First-principles data

compound	case	theory	remark	result
interstitial H in loosely packed, low-density amorphous InGaZnO4 (4.75 g/cm³)	structure 7, 168 atoms per cell, E_F = E_C, μ = ½E(H2)	HSE06 hybrid DFT	a learned potential made the glass; not checked against measurements; includes a lasting rearrangement of the glass	formation energy at the most stable site (charge -1, as a hydroxyl beside two trapped electrons) -0.84 eV
amorphous SiO2 with 4.1×10¹⁴ OH/cm²	reaction O-H* + MoOF4 → O-MoOF3* + HF at a full inhibitor layer of acetic acid (bound by AcOH + OH* → C2H3O2* + H2O; 3.4 per nm²), less one molecule per cell,, lateral cell area 1.45 nm², under 10 Pa of gas	transition-state theory on rev-vdW-DF2//r2SCAN+rVV10	not checked against measurements; one patch of a glass that a learned potential made; the slab has a lower form; with estimated vibrations	log10 of the rate constant of the reaction from the adsorbed state in s⁻¹ (400 °C) 5.7